Calculated properties

| Compound | Space group | Case | Functional | Remark | Result |
|---|---|---|---|---|---|
| m-ZrO$_2$ | - | Al$_\text{Zr}$-Sc$_\text{Zr}$, charge -1, spin 1/2, about C1 symmetry, nucleus: Zr with 7 O at 2.05 to 2.30 Å, 4.76 Å from the atom with the most spin | HSE | this charge is never the stable one | ⁹¹Zr nuclear quadrupole coupling constant (NQCC) -28.3 MHz; η 0.50; Voronoi atomic spin population ρ 0.001 electrons |
| HfZrO4 | Pc | F on O's site next to W on Hf's site, polar orthorhombic phase, Hf and Zr in alternate (001) planes, charge 0, spin 3/2, on the O site with 2 Hf and 1 Zr at a mean 2.11 Å, about C1 symmetry, nucleus: Zr with 7 O at 2.04 to 2.29 Å, 3.42 Å from the atom with the most spin | HSE | not checked against measurements | ⁹¹Zr nuclear quadrupole coupling constant (NQCC) 18.2 MHz; η 0.87 |